We ran r2SCAN on phase A (Mg7Si2O14H6) and found that its hole effective mass mh* in the (001) plane is 12 m_0.

When Hg3SiO2F6 (P-3m1) is calculated with r2SCAN+rVV10, the hole effective mass mh* in the (001) plane is 3.1 m_0 and the hole effective mass along [001] is 19 m_0.

When Ho2TbRb3O6 (C2/m, #12) is calculated with r2SCAN, the hole effective mass along a is 1.9 m_0, the mh* along b is 2.0 m_0 and the hole effective mass mh* normal to the (001) plane is 3.6 m_0.

When Np2O5 (C2/c) is calculated with r2SCAN, the hole effective mass along [001] is 5.2 m_0 and the mh* along b is 6.6 m_0.

We ran r2SCAN+rVV10 on RaNa2Cl4 (Cmcm, #63) and found that its mh* along b is 2.3 m_0, its hole effective mass along a is 4.8 m_0 and its hole effective mass along [001] is 11 m_0.

We ran r2SCAN+rVV10 on K2TiI2Br4 (C2/m) and found that its hole eff. mass (12° from bc-plane normal) is 1.2 m_0, its mh* along b is 2.4 m_0 and its m* of holes at 12° from the c-axis is 2.6 m_0.

We ran r2SCAN on Rh2CaSr7O12 (R32, #155) and found that its hole effective mass mh* in the (001) plane is 2.7 m_0 and its hole effective mass along [001] is 3.1 m_0.

When UNa2GeO6 (P42/m, #84) is calculated with r2SCAN, the hole effective mass mh* in the (001) plane is 6.1 m_0 and the hole effective mass along [001] is 4.4 m_0.